Computed values

- polar orthorhombic (Pca21) ZrO2 with Sr on 6.25% of the cation sites and compensating vacancies on 3.12% of the O sites, clamped to the polar phase's (001) plane at 0% biaxial strain, in its own lowest orientation, one quasi-random Zr30Sr2O62 cell: r2SCAN+rVV10 mean Bader charge of Sr 1.60 e, mean Bader charge of Zr 2.68 e, mean Bader charge of O -1.35 e